DFT results

Calculations on the monoclinic ordered Hf0.5Ti0.5Ni(100) surface [#11] (thickness t = 14.2 Å) with HSE06 (remark: doubtful: it includes the strain energy of another functional's geometry) yield a surface energy γ of 1.8 J m⁻².

With HISS, we obtain for the tetragonal Sr2Ag2NiO2Se2(100) surface [#139] (thickness t = 4.0 Å) (remark: doubtful: it includes the strain energy of another functional's geometry) a surface energy γ of 0.9 J m⁻².

Calculations on the (110) surface of IrRhAl2 [Fm-3m] (6.3 Å film) with BEEF-vdW (remark: doubtful: it includes the strain energy of another functional's geometry) yield a surface energy γ of 2.0 J m⁻².

Calculations on the monoclinic ScCr2Te4(001) surface [#12] (thickness t = 18.4 Å) with SevenNet-0 (machine-learned potential) yield a surface energy γ of 0.6 J m⁻².

Calculations on the tetragonal ordered Zr0.25Ti0.75N(100) surface [#139] (thickness t = 8.6 Å) with r2SCAN yield a surface energy γ of 1.5 J m⁻².

With HSE06, we obtain for the tetragonal V4MoPt5(110) surface [#123] (thickness t = 3.8 Å) (remark: doubtful: it includes the strain energy of another functional's geometry) a surface energy γ of 2.6 J m⁻².

With r2SCAN+D3(BJ), we obtain for the hexagonal Ta4AuSiC2(11-20) surface [#187] (thickness t = 4.8 Å) a surface energy γ of 2.9 J m⁻².

With r2SCAN, we obtain for the (111) surface of vacancy-ordered double perovskite Rb2ZrCl6 [Fm-3m] (5.8 Å film) a surface energy γ of 0.1 J m⁻².

With MS-PBEl, we obtain for the hexagonal CsMgBr3(10-10) surface [#194] (thickness t = 6.5 Å) a surface energy γ of 0.1 J m⁻².

With SevenNet-l3i5 (machine-learned potential), we obtain for the hexagonal PdSn(11-20) surface [#194] (thickness t = 6.1 Å) a surface energy γ of 0.7 J m⁻².

Calculations on the tetragonal V5RhPt4(110) surface [#123] (thickness t = 7.6 Å) with HSE06 (remark: doubtful: it includes the strain energy of another functional's geometry) yield a surface energy γ of 2.9 J m⁻².

Calculations on the (100) surface of Ta2Ru5As [Pbam] (8.1 Å film) with HSE06 (remark: doubtful: it includes the strain energy of another functional's geometry) yield a surface energy γ of 2.9 J m⁻².

With HSE06, we obtain for the rhombohedral K4ZnSb2(11-20) surface [#166] (thickness t = 8.9 Å) a surface energy γ of 0.3 J m⁻².

Calculations on the (010) surface of HfNiSi3 [Cmmm] (10.1 Å film) with PBEsol yield a surface energy γ of 1.9 J m⁻².

With PET-OMat-S (machine-learned potential), we obtain for the tetragonal Rh2CuAl3(110) surface [#123] (thickness t = 8.3 Å) a surface energy γ of 1.5 J m⁻².

Calculations on the (110) surface of IrAu8 [I4/mmm] (18.2 Å film) with r2SCAN+SOC (remark: doubtful: it includes the strain energy of another functional's geometry) yield a surface energy γ of 1.1 J m⁻².

With r2SCAN+SOC, we obtain for the orthorhombic CsI2Br(001) surface [#62] (thickness t = 14.5 Å) (remark: doubtful: it includes the strain energy of another functional's geometry) a surface energy γ of 0.1 J m⁻².

With HSE12, we obtain for the (100) surface of Zn6S5Se [C2] (17.2 Å film) (remark: doubtful: it includes the strain energy of another functional's geometry) a surface energy γ of 0.5 J m⁻².

Calculations on the (110) surface of Fe2Ir [C2/m] (5.3 Å film) with PBEsol yield a surface energy γ of 3.2 J m⁻².

Calculations on the monoclinic Fe2Co3Ni4(100) surface [#12] (thickness t = 10.0 Å) with HSE06 (remark: doubtful: it includes the strain energy of another functional's geometry) yield a surface energy γ of 2.0 J m⁻².

With HSE06, we obtain for the tetragonal PdAg4Zn5(110) surface [#123] (thickness t = 8.8 Å) (remark: doubtful: it includes the strain energy of another functional's geometry) a surface energy γ of 1.0 J m⁻².

Calculations on the tetragonal Nb2VAu(110) surface [#123] (thickness t = 11.4 Å) with PBEsol yield a surface energy γ of 2.1 J m⁻².

With r2SCAN, we obtain for the cubic Li2CaGe(110) surface [#225] (thickness t = 9.3 Å) a surface energy γ of 0.7 J m⁻².

With TM, we obtain for the tetragonal MgSc2Ir(110) surface [#123] (thickness t = 8.8 Å) (remark: doubtful: it includes the strain energy of another functional's geometry) a surface energy γ of 1.4 J m⁻².

With r2SCAN, we obtain for the monoclinic Sr4SbBr5(010) surface [#12] (thickness t = 6.9 Å) a surface energy γ of 0.4 J m⁻².

With HSE06, we obtain for the (100) surface of BaAu [Pnma] (12.4 Å film) (remark: doubtful: it includes the strain energy of another functional's geometry) a surface energy γ of 0.5 J m⁻².

With PBEsol, we obtain for the (100) surface of CaRuRhC2 [I-4m2] (3.7 Å film) a surface energy γ of 1.5 J m⁻².

With HISS, we obtain for the tetragonal FePt5Zn4(110) surface [#123] (thickness t = 4.0 Å) (remark: doubtful: it includes the strain energy of another functional's geometry) a surface energy γ of 1.8 J m⁻².

With MACE-MPA-0 (machine-learned potential), we obtain for the monoclinic BaLa8Ir4(110) surface [#12] (thickness t = 12.3 Å) a surface energy γ of 0.7 J m⁻².

Calculations on the rhombohedral Cd2Zn3S2Te3(11-20) surface [#160] (thickness t = 8.4 Å) with Stillinger-Weber (force field) yield a surface energy γ of 0.7 J m⁻².

With r2SCAN, we obtain for the hexagonal MnSe(11-20) surface [#194] (thickness t = 9.4 Å) (remark: not the ground state; doubtful: it includes the strain energy of another functional's geometry) a surface energy γ of 0.6 J m⁻².

With PBEsol, we obtain for the orthorhombic W2Cr(001) surface [#63] (thickness t = 8.7 Å) a surface energy γ of 3.5 J m⁻².